4H-SiC (P63mc), vacancy of Si next to interstitial F, 4H polytype, charge -2, spin 1/2, on the quasi-cubic site of Si, about Cs symmetry, nucleus: C with 4 Si at 1.86 to 1.90 Å, 2.86 Å from the atom with the most spin, mean of 2 alike by HSE06 => isotropic ¹³C hyperfine coupling constant 16.8 MHz, axial component b of the carbon-13 hyperfine tensor (A∥ = a + 2b) 3.93 MHz, spin-up minus spin-down electron count in the atom's Voronoi cell 0.035 electrons, integrated s spin density inside the atomic PAW sphere 0.003 electrons, p-orbital spin population in the atom's PAW sphere 0.019 electrons
diamond (C), substitutional Mg atom, charge 0, spin 1, about C3v symmetry, nucleus: C with 4 C at 1.49 to 1.56 Å, 1.49 Å from the atom with the most spin, mean of 6 alike by HSE06 => isotropic ¹³C hyperfine coupling constant -7.26 MHz, axial component b of the carbon-13 hyperfine tensor (A∥ = a + 2b) 1.17 MHz, spin-up minus spin-down electron count in the atom's Voronoi cell 0.007 electrons, integrated s spin density inside the atomic PAW sphere -0.002 electrons, p-orbital spin population in the atom's PAW sphere -0.001 electrons